First-principles data

Within SCAN, a neutral interstitial H atom (H_{i}) in InBP2 [R3m, no. 160] (simulation box of 28 atoms) is found to have an electronic DOS in a window of about ±0.4 eV centered on the Fermi energy of 0.176 states/eV per atom. Within PBEsol, ordered Hf0.2Zr0.8N [Immm, no. 71] is found to have an electronic DOS in a window of about ±0.2 eV centered on the Fermi energy of 0.302 states/eV per atom.